silicon monotelluride, Ga atom occupying a Si lattice site (Ga$_\text{Si}$) in a sheet, site fraction 1/18 | DFT-HSE06 (remark: doubtful: it includes the strain energy of another functional's geometry) | substitution energy: -0.4 eV
Hf6PtSe2 [P31m], P substituting for Se, 1 in 12 | GAM (remark: doubtful: it includes the strain energy of another functional's geometry) | substitution energy: -1.2 eV
Al$_7$P$_2$As$_3$Sb$_2$ [#160], C atom occupying a P lattice site (C$_\text{P}$) (site 2 of 2), site fraction 1/8 | optPBE-vdW (remark: doubtful: it includes the strain energy of another functional's geometry) | substitution energy: 2.1 eV
beta′-molybdenum trioxide [#14], Cu atom occupying a Mo lattice site (Cu$_\text{Mo}$) (site 2 of 2), site fraction 1/8 | DFT-HSE06 (remark: doubtful: the cell isn't fully relaxed) | substitution energy: 11.1 eV
TiPdGe [#157], Ru atom occupying a Ti lattice site (Ru$_\text{Ti}$), site fraction 1/9 | MACE-MPA-0 (machine-learned potential) | substitution energy: 1.3 eV
WTiSi$_3$C$_5$ [#156], N atom occupying a C lattice site (N$_\text{C}$) (next to 1 Si and 3 Ti), site fraction 1/20 | DFT-PBEsol (remark: doubtful: the cells may differ in a second way, such as a distortion that only some of them made, so their differences needn't come from the stated change) | substitution energy: -2.8 eV
TiMoAuAl [#47], Hf atom occupying a Ti lattice site (Hf$_\text{Ti}$), site fraction 1/8 | DFT-r2SCAN | substitution energy: 0.3 eV
Cs$_3$FeBr$_5$ [#140], Te atom occupying a Br lattice site (Te$_\text{Br}$) (next to 1 Fe), site fraction 1/20 | DFT-HSE06 | substitution energy: 2.2 eV
cubic titanium trialuminide, Ga atom occupying an Al lattice site (Ga$_\text{Al}$), site fraction 1/48 | TM (remark: doubtful: it includes the strain energy of another functional's geometry) | substitution energy: -0.1 eV
Ti2Mo3Si3 [C2/c], Hf substituting for Ti, 1 in 8 | PET-OMat-S (machine-learned potential) | substitution energy: 0.3 eV
AgCu2TiS4 [I-42m], P substituting for S, 1 in 16 | r2SCAN-L (remark: doubtful: it includes the strain energy of another functional's geometry) | substitution energy: 1.5 eV
Sc$_5$Co$_2$Au [#69], Li atom occupying an Au lattice site (Li$_\text{Au}$), site fraction 1/4 | DFT-r2SCAN | substitution energy: 2.6 eV
NbVS5 [P21/m], Ta substituting for V, 1 in 4 | rVV10 (remark: doubtful: the cell isn't fully relaxed) | substitution energy: -0.6 eV
Hf$_2$TiNbSi$_8$ [#6], Sc atom occupying a Hf lattice site (Sc$_\text{Hf}$) (site 1 of 2), site fraction 1/4 | rev-vdW-DF2 (remark: doubtful: it includes the strain energy of another functional's geometry) | substitution energy: -0.1 eV
GeSi$_5$ [#31], N atom occupying a Ge lattice site (N$_\text{Ge}$), site fraction 1/4 | MACE-MPA-0 (machine-learned potential) | substitution energy: 0.6 eV
A15 trimolybdenum silicide [#223], Ni atom occupying a Si lattice site (Ni$_\text{Si}$), site fraction 1/8 | OFR2 (remark: doubtful: it includes the strain energy of another functional's geometry) | substitution energy: 1.0 eV